When BaSrHfPbO6 (Pmmm) is calculated with MACE-MPA-0 (machine-learned potential) (remark: doubtful: the cell and its end members may not have kept one structure), the energy of mixing ΔE_mix (reference states: Ba2HfPbO6 and Sr2HfPbO6, both in space group P4/mmm) is 0.463 meV per atom.